Calculated properties

rhombohedral yttrium oxybromide (YOBr) (R-3m) by r2SCAN+rVV10 shifted to the HSE06 gap → photon energy hν at the 1 per micron onset of direct absorption 5.54 eV, computed E_onset − E_g 0.63 eV, photon energy hν at the 10 per micron onset of direct absorption 6.10 eV, direct-transition absorption coefficient α(589 nm) 0.00 per μm, maximum theoretical PV efficiency for a 0.5-micrometer-thick absorber (direct absorption only) 0.0 %
monoclinic Ba3Ag4In4 (C2/m) by DFT (r2SCAN) → ε_2^inter(0.5 eV) 48, ε_2^inter(0.75 eV) 44, ε_2^inter(1 eV) 33, ε_2^inter(1.25 eV) 27, ε_2^inter(1.5 eV) 20, ε_2^inter(2 eV) 9.0
C12H11N3O3 (P-1) by r2SCAN + SOC → VB spin splitting 0.00 meV, k-linear spin-splitting coefficient of the valence band 0.00 eV Å, spin-splitting energy ΔE (CB) 0.00 meV, CB spin-splitting coefficient α 0.00 eV Å
tetragonal BaLaAu2 (P4/mmm) by DFT (r2SCAN) → Au 5d orbital occupancy per atom 9.7, normalized first moment of the occupied Au 5d projected density of states about E_F -4.77 eV